Computed values

| compound | symmetry | case | theory | remark | average change in yttrium 3d binding energy from its perfect-crystal value for 2 atoms 2.9 Å from the defect center (initial-state approximation) [eV] | Y 3d E_B(defective) − E_B(pristine) in the initial-state picture for an atom 3.2 Å from the defect centre [eV] | Y 3d E_B(defective) − E_B(pristine) in the initial-state picture for an atom 3.9 Å from the defect centre [eV] | Y 3d E_B(defective) − E_B(pristine) in the initial-state picture for an atom 4.4 Å from the defect centre [eV] | Y 3d E_B(defective) − E_B(pristine) in the initial-state picture for an atom 4.8 Å from the defect centre [eV] | Y 3d E_B(defective) − E_B(pristine) in the initial-state picture for an atom 5.4 Å from the defect centre [eV] |
|---|---|---|---|---|---|---|---|---|---|---|
| cubic yttrium(III) oxide | No. 206 | Ge(Y)-Hf(Y) complex, defect charge -2, sites: Y (6 × O at 2.28 Å) and Y (6 × O at 2.25–2.33 Å) | r²SCAN | such values missed their lab check, which had only other elements | -0.26 | -0.64 | -0.61 | -0.81 | -0.61 | -0.62 |